Computed values

| Compound | Symmetry | System | Method | Remark | Result |
|---|---|---|---|---|---|
| Nb6CN2 | P-31m, no. 162 | - | PET-OMat-S (machine-learned potential) | - | formation energy per atom -0.7 eV per atom |
| RbHgBr3 | C2/m, no. 12 | - | PET-OMat-S (machine-learned potential) | - | bulk modulus B0 7 GPa |
| Pb2Sn4TeSSe4 | Cmmm, no. 65 | - | PET-MAD-S 1.6 (machine-learned potential) | - | average volume per atom 29 Å3/atom |
| Ti3V | - | (110)-oriented film, around 11 angstroms thick, outermost titanium swapped out for hafnium | PBEsol | - | average nearest-neighbor distance 2.639 angstrom; thickness between the outermost atoms 9.676 angstrom; substituent–host NN distance in the slab 2.725 angstrom |
| ordered Hf0.5Zr0.5O2 | I41/a, no. 88 | neutral vacant Hf site, 24-site supercell | rev-vdW-DF2 | - | calculated largest gap near EF 3.514 eV; calculated energy of the lowest unoccupied state relative to the highest occupied state 0.000 eV |
| Zr3PdZn2 | P4/mmm, no. 123 | - | PBEsol | - | near-Fermi-level density of states (DOS, window half-width ≈ 0.2 eV) 0.770 states/eV per atom; Hill-averaged shear modulus GH 32.87 GPa; VRH Young's modulus 90.82 GPa; elastic tensor component C11 147.4 GPa; elastic tensor component C12 121.9 GPa; elastic tensor component C13 114.4 GPa |
| MoSn2O6 | P42/mnm, no. 136 | (001) surface plane, 19.4 Å thick | HSE06 | doubtful | calculated band gap Eg 0.6 eV |
| BGO (Bi4Ge3O12) | - | - | rev-vdW-DF2 | doubtful: it includes the strain energy of another functional's geometry | formation energy per atom -1.6 eV per atom |
| CoIn | P6/mmm | Ga substituting for In (site 2 of 2), 1 in 18 | SOGGA | - | near-Fermi-level density of states (DOS, window half-width ≈ 0.4 eV) 1.097 states/eV per atom; degree of spin polarisation around EF -59.20 %; net μ_spin per cell 15.41 μ_B; highest spin moment of any atom 0.930 μ_B |
| SrTl3 | - | (111)-oriented film, around 8 angstroms thick, outermost strontium swapped out for lanthanum | HSEsol | - | electron work function 3.5 eV |
| Hf5NbIn2 | C2/m, no. 12 | In-site Mg, 1/8 substitution | HSEsol | - | near-Fermi-level density of states (DOS, window half-width ≈ 0.4 eV) 0.608 states/eV per atom |
| Mg3CdAsSe2I | P1, no. 1 | - | HSE06 | - | ρ 3.858 g cm⁻³; average nearest-neighbor distance 2.594 angstrom; length of lattice vector a 6.165 angstrom; unit-cell parameter b 6.167 angstrom; c 7.537 angstrom; average distance from Cd to its 3 nearest neighbors 2.643 angstrom |